AlIn2Ga3P6 (space group Cm) / GFN1-xTB (tight binding) / shear modulus (Hill average) 34.63 GPa / Young's modulus (Hill average) 89.36 GPa / highest zone-centre vibration of the computed cell 380.1 cm⁻¹